Calculated properties

We ran harmonic transition-state theory on optB88-vdW//rev-vdW-DF2 on the reaction ZrCp2* + H* → Zr(Cp)* + CpH* on Si-terminated ZrSi2(021) (axes c < a < b) (remark: the same calculation in rev-vdW-DF2 missed its lab check on barriers; the path may rise further; only an estimate, as no saddle converged) and found that its log10(k_f/s⁻¹) at 200 °C, per site at unit coverages is -5.1, its log10(k_f/s⁻¹) at 300 °C, per site at unit coverages is -1.7, its log10(k_f/s⁻¹) at 400 °C, per site at unit coverages is 0.7 and its lg(k_rev/s⁻¹) at 300 °C, site-normalised, unit coverages is -1.6.
When the reaction [C2H5S]* + HfCp(NMe2)3 → NMe2* + [C2H5S]Hf(C5H5)(NMe2)2 (HfCp(NMe2)3 = (cyclopentadienyl)tris(dimethylamido)hafnium) at a full inhibitor layer of ethanethiol (bound by EtSH → C2H5S* + ½ H2; 6.1 per nm²) on Cu (111), bare (1.48 nm² cell) is calculated with rev-vdW-DF2//r2SCAN+rVV10 (remark: not checked against measurements; a higher saddle may lie on the way; a surface atom is drawn up, over an unknown barrier; an inhibitor lifts off the surface, over an unknown barrier; an unconfirmed saddle), the E_TS relative to the separated reactants is 2.09 eV and the ΔE‡ (from the adsorbed state) is 2.55 eV.
When Ge on Si's site next to interstitial O in α-quartz SiO2 (space group P3221) (charge 0, C1 symmetry, local vibrational mode: the only one, an asymmetric O-O-Si stretch, in a phonon gap) is calculated with RPBE at r2SCAN's lattice (remark: its lab check passed, but had no case like this), the harmonic vibrational frequency is 927 cm-1.
We ran scalar-relativistic r2SCAN on a pair of neutral Ti and Sn atoms in vacuum (lowest electronic state found, classical scattering by the repulsive part of the potential, Sn striking Ti at rest, by laboratory energy) (remark: not checked against measurements) and found that its nuclear stopping cross-section S_n(E) at E = 348 eV is 653 eV Å², its nuclear stopping cross-section S_n(E) at E = 1044 eV is 1180 eV Å², its nuclear stopping cross-section S_n(E) at E = 3480 eV is 2040 eV Å² and its nuclear stopping cross-section S_n(E) at E = 10440 eV is 3140 eV Å².
When an extra F atom in amorphous MoN (in one cell, at the highest saddle of the easiest endless path, with nearby atoms Mo 2.06, Mo 2.07, Mo 2.14, N 2.21, N 2.23, N 2.33, Mo 2.51 Å away, without zero-point energy) is calculated with PBEsol on rescaled r2SCAN geometries (remark: not checked against measurements; for H in metallic glasses such barriers are mostly above the measured ones; a learned potential made the glass), the activation energy for permeation per atom relative to F2 gas is -0.19 eV.
When CH3CH(CH3)CH3(a) → CH3CH(CH2)CH3(a) + H(a) on CoAl(110)-Al/Co is calculated with RPBE//rev-vdW-DF2 (remark: not checked against measurements), the reaction energy at infinite separation of the adsorbed species is 0.15 eV.
When the 12 non-hydroxyl O atoms (those within 4 Å of the defect) at interstitial H (charge -1; as a hydroxyl; nearest metals Zn at 2.5 Å, Zn at 2.6 Å, Ga at 2.7 Å, Zn at 2.8 Å and Ga at 3.2 Å) in amorphous InGaZnO4 (cooled at 3 K/ps) is calculated with r²SCAN (remark: not checked against measurements; a learned potential made the glass; metals trap two of the electrons, and in HSE06 such forms are almost never as stable as charge +1; includes a lasting rearrangement of the glass; without the cell's charged background, about 0.2 eV higher per unit of positive charge), the mean O 1s binding energy shift in the initial-state approximation, relative to the same atoms without the defect is -0.06 eV.
When a 180° wall with an (100) wall plane in the polar o-phase (Pca2_1) of Hf0.5Zr0.5O2 (with the tetragonal pattern reversed and the polar layers in register, cations ordered in planes that alternate along c, at +2% biaxial strain across the polar axis) is calculated with r2SCAN+rVV10 (remark: not checked against measurements), the calculated band gap (of a single domain, on the supercell's k-mesh) is 4.5 eV, the calculated band gap (with the walls, on the supercell's k-mesh) is 4.4 eV, the VBM position relative to the single-domain VBM is 0.02 eV and the conduction band minimum relative to that of a single domain is -0.04 eV.